DFT (r2SCAN) gives orthorhombic AlOZr₃ (Cmcm) an intrinsic coherence length ξ0 from r²SCAN of 897 nm, a clean-limit London penetration depth (r2SCAN) of 65 nm, a λ⟨ω²⟩ (r2SCAN) of 276 meV², an Allen-Dynes logarithmic average frequency ωln calculated with the r2SCAN functional of 20.7 meV and a defect-free depairing current density jdp of 2.67 MA/cm².

DFT (r2SCAN) gives trigonal C₂Sc₂Ta (P3m1) an enthalpy of formation of -0.6 eV per atom.

r²SCAN+DMFT at 600 K with a fixed double counting, paramagnetic, with an assumed rate for phonons gives rhombohedral Mn₃NiZr₂ (R3̄m) a ρ(T = 600 K) calculated within DMFT of 109 μΩ-cm and a Seebeck coefficient S of the paramagnetic phase at T = 600 K from DMFT of 0.0 μV/K.

hybrid DFT (HSE06) gives monoclinic N₅Sr₂W₂ (C2/m) a largest atom-resolved magnetic moment of 0.13 μ_B and a net magnetization of 0.00 T.

G₀W₀@r²SCAN predicts that BaGeTeO6 (P-6c2) has a calculated G0W0 direct quasiparticle gap of 6.28 eV.

hybrid DFT (HSE06) gives tetragonal ordered BeTe₀.₆Se₀.₄ (I4̄m2) a calculated minimum direct band gap of 2.69 eV and a calculated fundamental gap including spin–orbit effects of 2.35 eV.

r²SCAN, with independent particles gives trigonal AlMg₂Rh₃ (P3̄m1) an extinction coefficient k of the film at 193 nm of 1.43 and a refractive index n of the film at 193 nm of 1.36.

DFT (r2SCAN) gives Fe2Si (P-3m1) a magnetization M of 0.0 Bohr magnetons per atom.

r²SCAN+U predicts that tetragonal Ba₂CuO₇Si₂ (P4̄2₁m) has a calculated bandgap of 1.6 eV.

DFT (r2SCAN) gives monoclinic GeLi₂O₄Zn (Pc) a mean atomic volume of 11 Å³/atom.

DFT (r2SCAN) gives tetragonal Cr₈Tc (I4/mmm) a mean atomic volume of 13 Å³/atom.

hybrid DFT (HSE06) predicts that orthorhombic F₃ISn₂ (C222₁) has an enthalpy of formation of -1.9 eV per atom.

hybrid DFT (HSE06) gives tetragonal BCu₂GaS₄ (I4̄) a calculated bandgap of 3.1 eV.

r²SCAN+rVV10 gives rhombohedral Lu₄O₉Sr₃ (R32) a G of 58 GPa and an E of 151 GPa.

DFT (r2SCAN) gives tetragonal Al₆NbZr (P4/mmm) a K0 of 122 GPa.

Kwant, on bands from HSE06 with spin-orbit coupling gives olivine GeInLiO₄ (remark: or more) a zero-bias specific tunnel resistance of 5 log₁₀ of Ω cm².

r²SCANh gives orthorhombic AlCuSSe (I2₁2₁2₁) an εs of 8.

Boltzmann equation in r²SCAN+rVV10 gives orthorhombic AgPr₄Te₃ (Cmmm) a coherence fraction κC/(κP + κC) at 300 K from r2SCAN BTE calculations of 2.92 % and a mean relative phonon linewidth at 300 K (dispersion-corrected r2SCAN) of 0.8 %.

DFT (r2SCAN) gives Rb6KO (C2/c) an electrical resistivity due to phonon scattering at 300 K in the direction of highest conductivity, calculated with r²SCAN of 14.17 μΩ-cm, a resistivity ratio of the least conductive to the most conductive direction at the r2SCAN level of 1.14, a phonon-limited resistivity at 77 K from the Ziman formula (r2SCAN) of 3.34 μΩ-cm, a phonon-limited temperature coefficient of resistivity α (r2SCAN, 300 K) of 0.342 % per K, a Drude mean free time of electrons at 300 K from the r2SCAN functional of 43.7 fs and a ħω_p (r²SCAN) of 2.74 eV.

DFT (r2SCAN) predicts that monoclinic As₄Ba₃Cu₄ (C2/m) has an enthalpy of formation of -0.7 eV per atom.

r²SCAN+rVV10 gives monoclinic P₈Sr₅ (C2/m) a theoretical density of 3.42 g/cc, a formation energy ΔEcp relative to the most competing phases of 5 meV atom⁻¹ and a cohesion energy of 4.00 eV per atom.

r²SCAN+rVV10 predicts that chalcopyrite-type Sb₂SnZn has a G of 27 GPa and an E of 69 GPa.

DFT (r2SCAN) gives tetragonal NZr₂ (P4₂/mnm) a theoretical density of 6.74 g/cc, a formation energy ΔEcp relative to the most competing phases of -35 meV atom⁻¹, a cohesion energy of 6.76 eV per atom and a density of states at the Fermi energy of 0.44 per eV per atom.

DFT (r2SCAN) gives rhombohedral KPd₂Se₃ (R3̄m) a magnetization M of 0.0 Bohr magnetons per atom.